compound & case & theory & remark & lowest eigenvalue of the saddle-point elastic dipole tensor relative to the orientation-averaged ground state (positive for lattice expansion) [eV] & ΔP_2 (ΔP_1 ≤ ΔP_2 ≤ ΔP_3), principal values of the saddle-point elastic dipole minus the orientation-averaged ground-state dipole, positive = expansive [eV] & largest principal value of the saddle-point elastic dipole tensor relative to the orientationally averaged ground-state dipole tensor (positive for lattice expansion) [eV] \\
\hline
alpha-quartz GeO2 & palladium interstitial migration, path: the lowest for long-range travel along one line, charge +2 & HSE06 & a rival form or path lies close; not checked against measurements & -1.2 & 0.1 & 5.0 \\